crystal, space group, method, cell volume per atom [Å³/atom]
ZrMn2As2, I4/mmm, r2SCAN, 16.6